First-principles data

crystal	space group	theory	result
As2 La2 O1 Sc2	I4/mmm, no. 139	r2SCAN	Vzz at the O nucleus 1.85 ×10²¹ V/m²; quadrupole asymmetry parameter for oxygen 0.00; O NQCC (absolute value) 1.15 MHz; highest pure quadrupole resonance frequency of oxygen 0.344 MHz
ScAgAu2Ga2	P-3m1	r2SCAN	shortest Au–Ga distance 2.57 Å; shortest Ag–Ga distance 2.96 Å; shortest Sc–Au distance 2.98 Å
Zr(HPO₄)₂·H₂O	P2₁/c, no. 14	r2SCAN+rVV10	electron band mass 10.00 mₑ
F3 O4 S1 V1	Pbcn, no. 60	r2SCAN+rVV10	electron mass parallel to the c-axis 1.5 mₑ; me*[010] 11 mₑ
C₉H₁₄CdN₃NaO₁₀	P1̄, no. 2	r2SCAN+rVV10	elastic modulus c45 2.0 GPa; elastic modulus c46 1.1 GPa; elastic modulus c56 6.0 GPa
KCo2PdBr8	P-1	HSE06	computed E_gap 1.03 eV
La2MnSi2	C2/m	r2SCAN	3p-projected electron count per Si site in the occupied bands 3.1; normalized first moment of the occupied Si 3p projected density of states about EF -2.22 eV
In4 Sn1 Te7	Pmn2₁, no. 31	r2SCAN+rVV10	K0 18 GPa
La2NiPdGe4	Amm2	r2SCAN	formation energy from the elements -0.84 eV per atom
quadruple perovskite BiCu₃Mn₄O₁₂	-	r2SCAN+U	shear elastic modulus 103 GPa; E 266 GPa; Poisson's coefficient ν 0.29; calculated density 6.93 g/cc; K 214 GPa; universal anisotropy factor AU 0.01
Mg6Ir	Cmcm	r2SCAN	N_5d(EF) of Ir in states/(eV·Ir atom) 0.47
C₄H₆FKN₂O₆S	P1̄, no. 2	r2SCAN+rVV10	in-plane effective electron mass m*e,∥ 15 mₑ; electron DOS mass mde 14 mₑ; conduction-band effective DOS at 300 K 1.3e+21 per cm³; ΔE to next CB 0.01 eV; hole effective mass 17 mₑ; hole effective mass parallel to the layers 16 mₑ
B4 Ca1 Co4 La1	P4/mmm, no. 123	r2SCAN	N_3d(EF) of Ca in states/(eV·Ca atom) 0.23; N_5d(EF) of La in states/(eV·La atom) 0.47; N_4f(EF) of La in states/(eV·La atom) 0.11; N_3d(EF) of Co in states/(eV·Co atom) 0.42; N_2p(EF) of B in states/(eV·B atom) 0.18
Al2 Co1 Ir2 Mn1 V2	P4̄m2, no. 115	r2SCAN	total magnetic moment per atom 0.05 μB per atom
Ni3 Pd1 Ti3	P6₃/m, no. 176	r2SCAN	lightness (L*) 80; CIELAB a* (+ red, − green) 0.00; colour coordinate b* -3; C*ab 3
MnIn2O5	Pnma	r2SCAN+U	elastic modulus c11 277 GPa; elastic modulus c12 137 GPa; elastic modulus c13 129 GPa; elastic modulus c22 400 GPa; elastic modulus c23 132 GPa; elastic modulus c33 284 GPa
Ga1 O4 V1	I4̄, no. 82	r2SCAN	elastic modulus c16 -2.7 GPa
Br1 Ni1 O1	P4/nmm, no. 129	r2SCAN+U+rVV10	absorption cross section per unit volume of a small sphere in water from 400 to 700 nm 71 μm²/μm³; absorption cross section per unit volume of a small sphere in water from 700 to 1350 nm 0.65 μm²/μm³
Ga1 Pt6 Zn5	Immm, no. 71	r2SCAN	5d-projected electron count per Pt site in the occupied bands 9.2; normalized first moment of the occupied Pt 5d projected density of states about EF -3.62 eV; 3d-projected electron count per Zn site in the occupied bands 10; normalized first moment of the occupied Zn 3d projected density of states about EF -7.58 eV; 4s-projected electron count per Ga site in the occupied bands 1.3; normalized first moment of the occupied Ga 4s projected density of states about EF -7.84 eV
Zr8Ga2C3N3	P-3m1	r2SCAN	cell volume per atom 14.6 A^3/atom
CuAlGeS4	I-4	r2SCAN+SOC	valence-band spin splitting Δv 0.00 meV; conduction-band spin splitting Δc 0.00 meV
Bi1 Sb1	R3m, no. 160	r2SCAN+rVV10	imaginary part of the interband dielectric function at 3 eV 9.5; imaginary part of the interband dielectric function at 5 eV 3.5
TaV5Mo6	Immm	r2SCAN	cell volume per atom 14.7 A^3/atom
As3 Pd6 Y2	P6̄2m, no. 189	r2SCAN	N_4d(EF) of Y in states/(eV·Y atom) 0.48; N_4d(EF) of Pd in states/(eV·Pd atom) 0.25; N_4s(EF) of As in states/(eV·As atom) 0.031; N_4p(EF) of As in states/(eV·As atom) 0.30